First-principles data

Cs2CeScSe4 (P-3m1); r2SCAN+rVV10; magnetisation μ0M 0.046 T
PrP3O9 (C2221); r2SCAN shifted to the HSE06 gap; long-wavelength limit of the optical refractive index n∞ 1.61; optical permittivity ε_opt 2.60; real refractive index (589 nm) 1.62; Δn(λ → ∞) 0.030; birefringence Δn at 589 nm 0.031; Abbe no. 74
Ti6WRu5 (Immm); DFT-r2SCAN; average Ti Bader charge 1.38 e; average W Bader charge -1.05 e; average Ru Bader charge -1.45 e
Eu(NO3)(OH)2 (P21); r2SCAN+rVV10; EFG Vzz (N) -0.76 ×10²¹ V/m²; EFG asymmetry (N) 0.83; modulus of the nitrogen nuclear quadrupole coupling e²Qq/h 0.377 MHz; N NQR frequency ν_NQR (highest line) 0.361 MHz
Ba2CaMg3Sn4 (P-4m2); DFT-r2SCAN; volume per atom 31 Å³ per atom
Ti2WRu (P4/mmm); DFT-r2SCAN; unscreened Drude ħω_p 6.67 eV; minimum principal-axis bare plasma energy ħω_p,min 6.02 eV; lowest bulk plasmon energy 12.00 eV; percentage of solar radiation absorbed by an opaque slab 38 %; visible light transmission (VLT) through a 10 nm film 18 %; width of the photon-energy range with hyperbolic dispersion 0.00 eV
Ta3VMo2 (P4/mmm); DFT-r2SCAN; σ_abs/V for a small spherical nanoparticle in water at λ = 400–700 nm 12 μm²/μm³; σ_abs/V for a small spherical nanoparticle in water at λ = 700–1350 nm 4.4 μm²/μm³
Cs2AgU2S6 (C2/m); r2SCAN+rVV10; average Cs Bader charge 0.82 e; average Ag Bader charge 0.50 e; average U Bader charge 2.16 e; average S Bader charge -1.08 e
BaYCo4O7 (Cmc21); r2SCAN+U; density of states effective mass for electrons 9.5 m₀; effective DOS Nc (T = 300 K) 7.4e+20 cm⁻³; energy distance to the next-lowest conduction band with the same spin orientation 0.00 eV; mh 4.9 m₀; mh* (DOS) 7.6 m₀; Nv at 300 K 5.2e+20 cm⁻³
Ti2GaN (R3m); DFT-r2SCAN; reflectance at 450 nm 51 %; reflectance at 550 nm 49 %; reflectance at 633 nm 49 %; reflectance at 650 nm 49 %
Nb3PSe3 (P63/m); DFT-r2SCAN; interband contribution to ε2 at 3 eV 7.4; interband contribution to ε2 at 5 eV 8.6
PrFeGe2O7 (P21/c); r2SCAN+U; bulk modulus B0 140 GPa